{"formula": "P solute atom at the Σ3 (112) symmetric tilt grain boundary about [1-10] in fcc Ir", "case": "substituting on the most compressed Ir site, one solute atom per 0.72 nm²", "xc": "r2SCAN", "remark": "this method missed its lab check", "segregation energy from a substitutional site in bulk Ir (negative if bound) [eV]": -0.23}
{"formula": "solid Ga(Me)3", "case": "molecular crystal, space group C2/c, 8 formula units per primitive cell", "xc": "rev-vdW-DF2", "mean Ga-C bond length [Å]": 1.985, "shortest intermolecular C-H contact [Å]": 2.75, "shortest intermolecular H-H contact [Å]": 2.30, "shortest intermolecular C-C contact [Å]": 3.55, "shortest intermolecular Ga-C contact [Å]": 3.06}
{"formula": "free pair of neutral krypton and antimony atoms", "case": "lowest electronic state found, relative to the separate atoms", "xc": "scalar-relativistic Hartree-Fock", "remark": "not checked against measurements", "interaction energy (2.2 Å apart) [eV]": 4.786, "interaction energy (2.4 Å apart) [eV]": 3.330, "interaction energy (2.6 Å apart) [eV]": 2.208, "interaction energy (2.8 Å apart) [eV]": 1.346, "interaction energy (3 Å apart) [eV]": 0.817, "interaction energy (3.25 Å apart) [eV]": 0.433}
{"formula": "missing oxygen atom in amorphous In-Zn oxide with an In-to-Zn atomic ratio of 1:2", "case": "mean over samples", "xc": "r2SCAN", "remark": "a learned potential made the glass; not checked against measurements", "long-range migration barrier from the deepest site (charge +2) [eV]": 1.21}
{"formula": "diamond cubic Si", "case": "germanium substitutional paired with an interstitial oxygen atom, charge 0, C1 but nearly Cs symmetry", "xc": "r2SCAN", "mean distance from O to 2 Si neighbours (for the defect's O, 64-site cell, one k-point) [Å]": 1.615, "net spin moment [μB]": 0}
{"formula": "low-density a-InGaZnO4 model with ρ = 4.75 g·cm⁻³", "case": "Zn atom (with a share of the trapped electrons; neighbours O at 1.96, 2.05 and 2.05 Å; nearest metal In at 2.70 Å; 3.64 Å from the defect) at interstitial H (charge -1; as a hydroxyl; nearest metals Zn at 2.5 Å, In at 2.9 Å, Ga at 3.3 Å, Ga at 3.4 Å and Zn at 3.6 Å)", "xc": "r²SCAN ΔSCF", "remark": "not checked against measurements; a learned potential made the glass; it may ionize in a larger cell; metals trap two of the electrons, and in HSE06 such forms are almost never as stable as charge +1; without the cell's charged background, about 0.2 eV higher per unit of positive charge", "core-level Zn 2p binding-energy shift (relative to its element's mean in the defect-free film) [eV]": -0.26}
{"formula": "O vacancy in amorphous In–Ga–Zn–O with a cation ratio In:Ga:Zn of 1:1:2", "case": "162-atom sample no. 3, Fermi level at the conduction band minimum, against ½O2", "xc": "HSE06", "remark": "a learned potential made the glass; not checked against measurements", "formation energy at the most stable site (charge +2) [eV]": 1.97, "formation energy at the most stable site (charge 0) [eV]": 2.45}
{"formula": "α-Ge", "case": "oxygen substitutional, neutral, O relaxed off the site, 1e20 defects/cm³", "xc": "r²SCAN + T-matrix and Boltzmann transport", "remark": "this method missed its lab check; rough, as an atom is too loosely held to be harmonic; sensitive to a small gap between the defect's levels", "lattice thermal conductivity at 300 K (free paths limited by boundaries to 20 nm) [W/(m K)]": 5.53, "lattice thermal conductivity at 300 K (free paths limited by boundaries to 100 nm) [W/(m K)]": 8.75, "lattice thermal conductivity at 300 K (free paths limited by boundaries to 1000 nm) [W/(m K)]": 12.5}
{"formula": "CH3C(CH)O* → CH3CCH* + O* on Al/Rh-terminated RhAl(110)", "xc": "harmonic transition-state theory on optB88-vdW//rev-vdW-DF2", "remark": "the same calculation in rev-vdW-DF2 missed its lab check on barriers", "log10 of the forward rate constant in s⁻¹ (200 °C)": 4.9, "log10 of the forward rate constant in s⁻¹ (300 °C)": 6.3, "log10 of the forward rate constant in s⁻¹ (400 °C)": 7.3, "log10 of the backward rate constant in s⁻¹ (300 °C, per site at unit coverages)": 0.5}
{"formula": "free-standing (011) slab of monoclinic (P21/c) HfO2 with 8 cation layers", "case": "with 3 HCl taken up on each face per 37 Å² cell", "xc": "one-shot HSE06 on r²SCAN+rVV10 orbitals and geometries", "remark": "not checked against measurements; some molecules are loosely bound and turn easily; sensitive to the arrangement of H", "change in ionisation energy from the bare film (from the bulk band edge, mean of both faces) [eV]": 2.41}
{"formula": "low quartz (SiO2)", "case": "zinc-for-silicon substitution, net spin 0 μB at charge 0 and 1 μB at charge -1", "xc": "HISS", "mass-weighted displacement ΔQ between the charge states (0/-1) [amu^½ Å]": 11.67, "largest displacement of an atom between the charge states (0/-1) [Å]": 1.16}
{"formula": "clean AlAs (110)", "case": "reaction Mg (adatom) + Al (top layer) → Mg (top layer) + Al (adatom) (an adatom's exchange into the top layer), 1.36 nm² cell", "xc": "transition-state theory on r²SCAN+rVV10", "remark": "not checked against measurements; its electronic state is in doubt", "log10 of the rate constant of crossing the barrier in s⁻¹ (400 °C)": -0.6, "log10 of the rate constant of crossing the barrier in s⁻¹ (550 °C)": 1.9, "log10 of the rate constant of crossing the barrier in s⁻¹ (700 °C)": 3.5}
{"formula": "monoclinic (P21/c) HfO2 with Sr on 6.25% of the cation sites and compensating vacancies on 3.12% of the O sites", "case": "clamped to the polar phase's (111) plane at +2% biaxial strain, in its own lowest orientation, one quasi-random Hf30Sr2O62 cell", "xc": "LDA", "remark": "not checked against measurements", "shortest edge of the pseudocubic cell [Å]": 4.935, "middle edge of the pseudocubic cell [Å]": 5.092, "longest edge of the pseudocubic cell [Å]": 5.262}
{"formula": "AlN (wurtzite), Mg content 8.33% and Hf content 8.33% of cation sites", "case": "(0001) film at -1% biaxial strain, one quasi-random Al40Mg4Hf4N48 cell", "xc": "r2SCAN", "remark": "the same calculation in r2SCAN+rVV10 missed its lab check", "electromechanical coupling kt² [%]": 7.9}
{"formula": "reaction Ru(cymene)(chd)* → Ru(cyclo[C(C(CH3)2)CHCHC(CH3)CHCH])(chd)* + H* on Ru(0001)", "case": "chd: 1,3-cyclohexadiene, cymene: p-cymene", "xc": "harmonic transition-state theory on r²SCAN+rVV10//rev-vdW-DF2", "remark": "the same calculation in rev-vdW-DF2 missed its lab check on barriers", "log10 of the forward rate constant in s⁻¹ (200 °C)": 11.4, "log10 of the forward rate constant in s⁻¹ (300 °C)": 11.7, "log10 of the forward rate constant in s⁻¹ (400 °C)": 11.9, "log10 of the reaction probability per collision from the gas (300 °C)": 0.0}
{"formula": "amorphous In-Ga-Zn oxide (In:Ga:Zn = 1:2:1)", "case": "O atom (bonded to 3 Ga; 2.30 Å from the defect) at interstitial H (charge -1; as a hydroxyl; nearest metals Ga at 2.4 Å, In at 2.5 Å, Ga at 3.0 Å, In at 3.3 Å and Ga at 3.3 Å)", "xc": "LAK on r²SCAN geometries", "remark": "such values missed their lab check; a learned potential made the glass; metals trap two of the electrons, and in HSE06 such forms are almost never as stable as charge +1; includes a lasting rearrangement of the glass", "quadrupole coupling C_Q of ¹⁷O [MHz]": 5.69}